Calculated properties

Q: What does HSE06 hybrid DFT give for BaHfPb2O6 (P4mm)?
A: The density is 9.245 g/cm³, the mean distance to the nearest neighbour is 2.203 Å, the lattice constant a is 4.184 Å and the lattice constant c is 8.475 Å.

Q: What does MACE-MPA-0 (machine-learned potential) give for cubic Laves phase LaAl2 (remark: without LO-TO splitting)?
A: The highest zone-center phonon is 279 cm-1.

Q: What does DFT (PBEsol) give for In8AlGaP6Sb4 (C2, #5) (sheared by +4.5% between the [100] and [010] axes)?
A: The energy relative to the unstrained cell is 6.046 meV/atom and the shear stress is 1.557 GPa.

Task: estimate the HSE06 hybrid DFT result for Cu2CaGeS2Se2 (C2, #5).
Answer: mean distance from the Ca site to its 4 nearest neighbours 2.814 Å

Task: estimate the EV93 result for the vanadium tungsten oxide V2WO8 (P1, #1) (P1 ordering, 75% unlike pairs).
Answer: electron effective mass 1.32 m_e

Q: What does PET-MAD-S 1.6 (machine-learned potential) give for NaBaSrO6At (F-43m, #216)?
A: The shear modulus (Hill average) is 53.81 GPa, the Young's modulus (Hill average) is 133.3 GPa, the elastic constant C11 is 178.1 GPa, the elastic constant C12 is 38.76 GPa, the elastic constant C44 is 45.22 GPa and the Poisson's ratio (Hill average) is 0.239.

Task: estimate the r2SCAN meta-GGA result for the Sc-Zr-Ti compound Sc6ZrTi (Pmm2, #25).
Answer: formation energy 0.02 eV/atom

Task: estimate the r2SCAN meta-GGA result for the Pt-Cu compound PtCu5 (P2/m, #10) (remark: without LO-TO splitting).
Answer: highest zone-center phonon 261 cm-1

Q: What does HSE06 hybrid DFT give for Mg4Sn3GeAs8 (P1, #1) (uniaxially strained by +1% along [001])?
A: The computed smallest direct gap is 1.362 eV, the energy relative to the unstrained cell is 0.411 meV/atom and the uniaxial stress, positive in tension is 0.660 GPa.

Task: estimate the MACE-MPA-0 (machine-learned potential) result for Mn2HgS2Te (Imm2, #44) (remark: not the ground state).
Answer: lowest optical phonon at the zone centre (negative if imaginary) 43.55 cm⁻¹

Q: What does BEEF-vdW give for HgZn4S2Te3 (R3m, #160)?
A: The volume is 27.6 Å³/atom.

Task: estimate the DFT (PBEsol) result for the tantalum palladium nickel silicide Ta2PdNiSi4 (Pm, #6).
Answer: density of states within about 0.2 eV of the Fermi level 0.391 states/eV per atom

Task: estimate the TASK result for the cadmium mercury sulfide CdHg3S4 (P-43m, #215).
Answer: hole mass (harmonic mean over directions) 0.240 m_e

Q: What does PET-MAD-S 1.6 (machine-learned potential) give for the Cu-In-Sn compound CuInSn (F-43m, #216)?
A: The longitudinal speed of sound in a polycrystal is 3.495 km/s, the transverse speed of sound in a polycrystal is 1.718 km/s and the elastic Debye temperature is 207.1 K.

Task: estimate the PBEsol+DMFT result for Ir5Cu2Ni (R-3m).
Answer: largest lasting moment of a d shell in the paramagnet 0.199 μB, largest instantaneous moment of a d shell 1.075 μB and mass enhancement of the quasiparticles 1.084

Task: estimate the rev-vdW-DF2 result for C2N2Te2 (P212121, #19).
Answer: volume 23.2 Å³/atom

Task: estimate the MS2 result for MgTiCl6 (P3) (remark: doubtful: it includes the strain energy of another functional's geometry).
Answer: formation energy -1.67 eV/atom

Task: estimate the WC result for Mg6TiO8 (Fm-3m).
Answer: computed band gap 3.71 eV

Q: What does vdW-DF-cx give for Nb2CSe2 (R-3m, #166)?
A: The computed band gap is 0.00 eV.

Q: What does LAK give for the lead mercury tin telluride Pb2HgSnTe4 (P2/m, #10)?
A: The volume is 35.3 Å³/atom.

Task: estimate the DFT (PBEsol) result for the gadolinium tin carbide Gd3SnC (Pm-3m, #221).
Answer: magnetic moment 4.28 μB/atom

Task: estimate the HSE06 hybrid DFT result for the lead tin magnesium telluride Pb3SnMgTe5 (R3m, #160).
Answer: computed smallest direct gap 0.986 eV

Task: estimate the WC result for Z-phase NbCrN.
Answer: density of states within about 0.2 eV of the Fermi level 0.387 states/eV per atom

Task: estimate the DFT-LDA result for Tl3SeO3F3 (R3m, #160).
Answer: computed band gap 0.95 eV